HSE06 on r2SCAN+rVV10 geometries run on a 6-layer stack of WSe2 in AbA BcB CaC AbA CaC BcB stacking, sites lettered from the bottom, anions in capitals (remark: not checked against measurements) finished: electrostatic potential offset of layer 2 relative to layer 1 (averaged over each layer's atoms, layers labelled from the bottom) = -37.3 mV, electrostatic potential offset of layer 3 relative to layer 2 (averaged over each layer's atoms, layers labelled from the bottom) = -46.1 mV, electrostatic potential offset of layer 4 relative to layer 3 (averaged over each layer's atoms, layers labelled from the bottom) = -45.2 mV, electrostatic potential offset of layer 5 relative to layer 4 (averaged over each layer's atoms, layers labelled from the bottom) = 44.9 mV, electrostatic potential offset of layer 6 relative to layer 5 (averaged over each layer's atoms, layers labelled from the bottom) = 37.3 mV
HSE06 on r2SCAN+rVV10 geometries run on 4-layer GaS slab in the AbbA/CaaC/AbbA/BaaB stacking order, stacking listed bottom to top, anions in uppercase (remark: not checked against measurements) finished: electrostatic potential offset of layer 2 relative to layer 1 (averaged over each layer's atoms, layers labelled from the bottom) = 13.9 mV, electrostatic potential offset of layer 3 relative to layer 2 (averaged over each layer's atoms, layers labelled from the bottom) = -6.9 mV, electrostatic potential offset of layer 4 relative to layer 3 (averaged over each layer's atoms, layers labelled from the bottom) = -7.1 mV
rev-vdW-DF2 run on 6-layer stack of BN in Ab Bc Ca Bc Ab Bc stacking, stacking listed bottom to top, anions in uppercase (remark: not checked against measurements) finished: electrostatic potential offset of layer 2 relative to layer 1 (averaged over each layer's atoms, layers labelled from the bottom) = 163.0 mV, electrostatic potential offset of layer 3 relative to layer 2 (averaged over each layer's atoms, layers labelled from the bottom) = 137.4 mV, electrostatic potential offset of layer 4 relative to layer 3 (averaged over each layer's atoms, layers labelled from the bottom) = -136.0 mV, electrostatic potential offset of layer 5 relative to layer 4 (averaged over each layer's atoms, layers labelled from the bottom) = -138.1 mV, electrostatic potential offset of layer 6 relative to layer 5 (averaged over each layer's atoms, layers labelled from the bottom) = 103.0 mV
optB86b-vdW run on 5-layer stack of H-MoTe2 in AbA BcB CaC AbA CaC stacking, stacking listed bottom to top, anions in uppercase (remark: not checked against measurements) finished: electrostatic potential offset of layer 2 relative to layer 1 (averaged over each layer's atoms, layers labelled from the bottom) = -47.0 mV, electrostatic potential offset of layer 3 relative to layer 2 (averaged over each layer's atoms, layers labelled from the bottom) = -57.6 mV, electrostatic potential offset of layer 4 relative to layer 3 (averaged over each layer's atoms, layers labelled from the bottom) = -53.1 mV, electrostatic potential offset of layer 5 relative to layer 4 (averaged over each layer's atoms, layers labelled from the bottom) = 42.4 mV
optB86b-vdW run on a 5-layer stack of InSe in AbbA BccB AbbA CaaC AbbA stacking, sites lettered from the bottom, anions in capitals (remark: not checked against measurements) finished: electrostatic potential offset of layer 2 relative to layer 1 (averaged over each layer's atoms, layers labelled from the bottom) = 9.2 mV, electrostatic potential offset of layer 3 relative to layer 2 (averaged over each layer's atoms, layers labelled from the bottom) = 11.9 mV, electrostatic potential offset of layer 4 relative to layer 3 (averaged over each layer's atoms, layers labelled from the bottom) = 7.8 mV, electrostatic potential offset of layer 5 relative to layer 4 (averaged over each layer's atoms, layers labelled from the bottom) = -31.0 mV